Simulation summary

According to r2SCAN, AcRhPN [No. 129] has a volume per atom of 16.8 Å3/atom.

According to r2SCAN, LaMg4Rh [No. 51] has a bulk modulus of 48 GPa.

According to r2SCAN+rVV10, TaNi2Te2Se [No. 11] has a per-atom electron population of the occupied Te(5p) states of 4.2, a centre of gravity of the occupied Te 5p states with respect to the Fermi energy of -3.47 eV, a per-atom electron population of the occupied Se(4p) states of 4.4 and a centre of gravity of the occupied Se 4p states with respect to the Fermi energy of -3.97 eV.

According to r2SCAN+U, KAgUCl6 [P-31c] has a theoretical E_gap of 1.89 eV.

At the r2SCAN+rVV10 level, C14H18Cl2N2S2 [No. 14] shows a ΔEf of -0.14 eV per atom.

At the r2SCAN level, Zr3TaRu4 [No. 47] shows an imaginary part of the interband dielectric function at 0.5 eV of 59, an imaginary part of the interband dielectric function at 0.75 eV of 38, an imaginary part of the interband dielectric function at 1 eV of 28, an imaginary part of the interband dielectric function at 1.25 eV of 24, an imaginary part of the interband dielectric function at 1.5 eV of 20 and an imaginary part of the interband dielectric function at 2 eV of 22.

At the r2SCAN level, KBeGaAs2 [No. 12] shows a me* (DOS) of 0.44 m_0, a CB effective density of states at room temperature of 7.2e+18 per cm³, a splitting between the lowest and second-lowest conduction bands of 0.07 eV, a valence-band hole effective mass of 0.52 m_0, a DOS effective mass m*_DOS (holes) of 1.9 m_0 and an effective density of states in the valence band at room temperature of 6.6e+19 per cm³.

According to r2SCAN, YAu9Zn3 [No. 12] has a volume-normalized absorption cross section of a small nanosphere in water (400–700 nm) of 24 μm²/μm³ and a volume-normalized absorption cross section of a small nanosphere in water (700–1350 nm) of 3.0 μm²/μm³.

At the r2SCAN level, NiCu2Al4 [No. 139] shows a mean ε2 over 800–2500 nm (interband only, no Drude term) of 14.

At the r2SCAN+rVV10 level, C14H18N12O8Zn [No. 2] shows a per-atom electron population of the occupied Zn(3d) states of 10, a barycentre of the filled part of the Zn 3d band referenced to the valence band edge Ev of -3.74 eV, a per-atom electron population of the occupied C(2p) states of 2.5, a barycentre of the filled part of the C 2p band referenced to the valence band edge Ev of -5.45 eV, a per-atom electron population of the occupied O(2p) states of 4.9 and a barycentre of the filled part of the O 2p band referenced to the valence band edge Ev of -3.22 eV.

According to r2SCAN, Zr2CuAl4 [Cmcm] has a G of 68.1 GPa, an E of 172 GPa, a Poisson's coefficient ν of 0.26, a mass per unit volume of 4.91 g cm⁻³, a K of 120 GPa and a universal anisotropy factor AU of 0.86.

At the r2SCAN+U level, GaCrF6 [R-3] shows a Cr magnetic moment of 2.42 Bohr magnetons.

According to r2SCAN, La2MgPd3P4 [No. 115] has a volume-normalized absorption cross section of a small nanosphere in water (400–700 nm) of 14 μm²/μm³ and a volume-normalized absorption cross section of a small nanosphere in water (700–1350 nm) of 7.9 μm²/μm³.

According to r2SCAN, Ni2Cu3 [R-3m] has a volume per atom of 11.0 Å3/atom.

According to r2SCAN+SOC, TlSr2LaS4 [P2/m] has a r2SCAN gap with SOC of 0.89 eV.

According to HSE06, BaAg3Se3 [No. 176] has a theoretical E_gap of 0.00 eV.

According to r2SCAN+rVV10, NaAlI4 [Pnma] has a stiffness coefficient c44 of 3.7 GPa, a stiffness coefficient c55 of 6.9 GPa and a stiffness coefficient c66 of 3.6 GPa.

According to r2SCAN+SOC, C6H15Cl3N3Sc [No. 11] has a r2SCAN gap with SOC of 4.81 eV.

At the r2SCAN level, Pd9Au2In [P4/mmm] shows a L* value of 84, a CIELAB a* of 0.00, a b* of 6 and a CIE 1976 a,b chroma of 6.

According to r2SCAN, Ag2SnSe2 [R-3m] has a solar absorptivity of the opaque material of 56 %, a luminous transmittance T_lum for a 10 nm thin film of 26 %, an energy width ΔE of the hyperbolic window of 0.00 eV and a mean ε2 over 800–2500 nm (interband only, no Drude term) of 11.

At the r2SCAN level, Ca5Cu2Au [No. 140] shows a bare plasma frequency ωpl of 3.10 eV, a root mean square (RMS) electron velocity on the Fermi surface of 4.29 ×10⁵ m/s, a ρ·λ of 23.2 ×10⁻¹⁶ Ω m², a minimum plasma frequency of 2.96 eV, a Drude plasma energy (maximum over directions) of 3.17 eV and a product of bulk resistivity and mean free path (ρ0λ) along the optimal axis of 22.3 ×10⁻¹⁶ Ω m².

According to r2SCAN, Zr4Pt2O [No. 139] has a per-atom electron population of the occupied Zr(4d) states of 2.9, a centre of gravity of the occupied Zr 4d states with respect to the Fermi energy of -2.62 eV, a per-atom electron population of the occupied Pt(5d) states of 8.8, a centre of gravity of the occupied Pt 5d states with respect to the Fermi energy of -4.17 eV, a per-atom electron population of the occupied O(2p) states of 4.8 and a centre of gravity of the occupied O 2p states with respect to the Fermi energy of -7.45 eV.

At the r2SCAN level, CaPd4Sn6 [I-42m] shows an energy width ΔE of the hyperbolic window of 0.00 eV and a mean ε2 over 800–2500 nm (interband only, no Drude term) of 42.

According to r2SCAN, Y2GeP [Cmcm] has a bare plasma frequency ωpl of 2.86 eV, a root mean square (RMS) electron velocity on the Fermi surface of 4.80 ×10⁵ m/s, a ρ·λ of 31.0 ×10⁻¹⁶ Ω m², a minimum plasma frequency of 2.27 eV, a Drude plasma energy (maximum over directions) of 3.69 eV and a product of bulk resistivity and mean free path (ρ0λ) along the optimal axis of 17.5 ×10⁻¹⁶ Ω m².

According to r2SCAN+rVV10 shifted to the HSE06 gap, HfSnSe3 [P21/m] has a refractive index in the long-wavelength limit of 3.46, an ε_inf of 12.0, a 589 nm refractive index of 4.22, a long-wavelength birefringence of 0.854, a birefringence at a wavelength of 589 nm of 1.930 and a lowest photon energy with direct absorption coefficient α_dir ≥ 1 μm⁻¹ of 0.56 eV.

According to HSE06, Y3O2(SeO3)2Cl [No. 62] has a theoretical E_gap of 5.85 eV.

At the r2SCAN+rVV10 level, MgIn2SnAs4 [No. 121] shows a me* (DOS) of 0.055 m_0, a CB effective density of states at room temperature of 3.2e+17 per cm³, a splitting between the lowest and second-lowest conduction bands of 1.12 eV, a valence-band hole effective mass of 0.49 m_0, a DOS effective mass m*_DOS (holes) of 1.2 m_0 and an effective density of states in the valence band at room temperature of 3.5e+19 per cm³.

According to r2SCAN, YVRh2Bi2 [No. 31] has a me*[100] of 1.2 m_0, a c-axis electron effective mass of 1.3 m_0 and a conduction-band effective mass along b of 19 m_0.

At the r2SCAN+rVV10 level, SrLa2Bi2 [No. 127] shows a Sr 4d partial density of states at the Fermi level per eV per Sr atom of 0.24, a La 5d partial density of states at the Fermi level per eV per La atom of 0.43, a La 4f partial density of states at the Fermi level per eV per La atom of 0.041, a Bi 6s partial density of states at the Fermi level per eV per Bi atom of 0.004 and a Bi 6p partial density of states at the Fermi level per eV per Bi atom of 0.048.

At the r2SCAN+rVV10 level, Cs4Y3UTe8 [No. 166] shows an Y-site Vzz of 0.50 ×10²¹ V/m² and a quadrupole asymmetry parameter for yttrium of 0.79.

According to r2SCAN, Ba3Pt7Au2 [No. 166] has a reflectivity (450 nm) of 50 %, a reflectivity (550 nm) of 55 %, a reflectivity (633 nm) of 58 % and a reflectivity (650 nm) of 59 %.

At the r2SCAN level, Cu2GaAlSe4 [No. 82] shows a hole eff. mass (ab plane) of 0.96 m_0 and an effective mass of holes in the c direction of 0.62 m_0.